First-principles data

| Compound | Space group | System | Functional | Remark | Result |
|---|---|---|---|---|---|
| ZrAuIn | F-43m | (110) facet, 11.3 Å slab | r2SCAN meta-GGA | - | surface energy σ 1.8 J/m^2 |
| TaWMo2Se8 | Cm | - | HSE06+D3(BJ) | - | density of electronic states g(E) within roughly 0.4 eV on either side of the Fermi level 0.221 states/eV per atom |
| FeCo<sub>3</sub>Ge | Cmcm | (110) facet, 7.6 Å slab | r2SCAN meta-GGA | - | total magnetic moment per atom 1.6 Bohr magnetons per atom |
| Pb<sub>3</sub>Zr<sub>2</sub>TiO<sub>9</sub> | P3m1 | neutral missing Zr atom (site 2 of 2), 30-atom cell, chemical potentials of the pure elements | SOGGA | doubtful: it includes the strain energy of another functional's geometry | energy of formation 15.1 eV |
| RuIn<sub>3</sub> | P4<sub>2</sub>/mnm | - | r2SCAN meta-GGA | - | cell volume per atom 22 Å³/atom |
| In<sub>4</sub>AlSb<sub>5</sub> | I-4m2 | (100) facet, 9.1 Å slab | r²SCAN+rVV10 | - | E<sub>vac</sub> − E<sub>CBM</sub> 3.9 eV |
| K<sub>2</sub>AuCoO<sub>4</sub> | Amm2 | (010) facet, 11.1 Å slab | PBEsol+U | - | total magnetic moment per atom 0.2 Bohr magnetons per atom |
| LaBiO<sub>3</sub> | P2<sub>1</sub>/c | (010) facet, 9.5 Å slab | MACE-MPA-0 (machine-learned potential) | - | surface energy σ 0.2 J/m^2 |
| Ag<sub>4</sub>In<sub>4</sub>Te<sub>3</sub>Se<sub>5</sub> | P1 | - | PET-OMat-S (machine-learned potential) | - | bulk modulus 40 GPa |
| La<sub>4</sub>Ag<sub>3</sub>Sn | I4/mmm | - | GGA-PBEsol | without LO-TO splitting | highest phonon wavenumber at q = 0 (without LO–TO splitting) 133 cm^-1 |
| Mg<sub>2</sub>SiO<sub>4</sub> | Cmc2<sub>1</sub> | substitutional Pd impurity at the Mg site (4-fold site), on 1 of 12 sublattice sites | GGA-PBEsol | - | ΔE<sub>sub</sub> 5.7 eV |
| Ga<sub>2</sub>Al<sub>3</sub>N<sub>3</sub>P<sub>2</sub> | R3m | substitutional Si impurity at the P site (next to 1 Al and 3 Ga), on 1 of 8 sublattice sites | PET-OMAD-S (machine-learned potential) | - | ΔE<sub>sub</sub> 1.4 eV |
| Ga6PSb3As2 | C2 | - | PBE0-1/3 | - | calculated band gap 1.8 eV |
| BaYIn<sub>2</sub> | P4/mmm | - | r²SCAN+SOC | - | density of electronic states g(E) within roughly 0.2 eV on either side of the Fermi level 0.628 states/eV per atom; mean Fermi velocity ⟨v<sub>F</sub>⟩ 4.908 10⁵ m/s |
| Sn<sub>2</sub>Se<sub>3</sub> | Pnma | (010) facet, 6.0 Å slab | r2SCAN meta-GGA | doubtful: the cells may differ in a second way, such as a distortion that only some of them made, so their differences needn't come from the stated change | E<sub>vac</sub> − E<sub>CBM</sub> 4.4 eV |
| CuAlCl<sub>4</sub> | I-4 | substitutional Zn impurity at the Cu site, 20% Zn doping | GGA-PBEsol | - | total magnetic moment per cell 1 Bohr magnetons; max. atomic spin moment m<sub>s</sub> 0.401 Bohr magnetons |